crystal & space group & case & functional & remark & result \\
\hline
corundum (aluminium oxide) & - & fluorine-carbon pair (F$_\text{O}$–C$_\text{Al}$), charge +3, spin 1/2, about C1 symmetry, nucleus: O with 3 Al at 1.80 to 1.85 Å, 2.65 Å from the atom with the most spin & r2SCAN on HSE06 geometries & in a test radical the isotropic part was over 25% off the all-electron value & isotropic ¹⁷O hyperfine coupling a -9.21 MHz; axial ¹⁷O hyperfine coupling b (A∥ = a + 2b) -7.92 MHz \\
o-hafnium dioxide & Pca2$_1$ & scandium-fluorine pair (Sc$_\text{Hf}$–F$_\text{O}$), charge +1, spin 1/2, on the O site with 3 Hf at a mean 2.10 Å, about C1 symmetry, nucleus: O with 2 Hf at 2.14 to 2.24 Å and 1 Sc at 2.27 Å, with the most spin & DD-PBE0 on HSE06 geometries & a lower, rearranged state exists; the electron may be partly the host's own & isotropic ¹⁷O hyperfine coupling a -44.0 MHz; axial ¹⁷O hyperfine coupling b (A∥ = a + 2b) -118 MHz; quadrupole coupling eQVzz/h of ¹⁷O -13.2 MHz; net spin on the atom (in its Voronoi cell) 0.780 electrons \\
monoclinic ZrO2 & P21/c & Li on Zr's site, charge -2, spin 1/2, about C1 symmetry, nucleus: O with 2 Zr at 1.96 to 1.99 Å and 1 Li at 2.15 Å, 2.82 Å from the atom with the most spin & hybrid DFT (HSE06) & this charge is never the stable one & isotropic ¹⁷O hyperfine coupling a -3.01 MHz; axial ¹⁷O hyperfine coupling b (A∥ = a + 2b) -3.15 MHz; quadrupole coupling eQVzz/h of ¹⁷O 1.24 MHz; field-gradient asymmetry η 0.47; net spin on the atom (in its Voronoi cell) 0.016 electrons; net p spin on the atom (in its PAW sphere) 0.015 electrons \\